Calculated properties

compound; symmetry; case; theory; shear modulus [GPa]; Young's modulus [GPa]
AgAlSnSe4; I-4; -; r2SCAN+rVV10; 16; 41
TlCrS2; R3m; -; r²SCAN; 32; 82
magnesium pyrosulfate; P-1; -; r²SCAN; 21; 54
Sr2ZnMoO6; Fm-3m; non-spin-polarized; r²SCAN; 72.6; 188
Ni18MnO20; I4/mmm; -; r2SCAN+U; 102; 262
Ba3AsN; Pm-3m; -; r²SCAN; 29; 71
Mg3VO4; P2/c; -; r2SCAN+U; 127; 306
Sr2HfS4; Pbam; -; r2SCAN+rVV10; 33; 84
Hf5NbC6; C2/m; -; r²SCAN; 205; 487
Cs2Ni3F8; C2/m; -; r2SCAN+U; 15; 40
Zr6CoAl2; P-62m; -; r²SCAN; 58; 148
pseudowollastonite-type strontium metasilicate; -; -; r²SCAN; 44; 113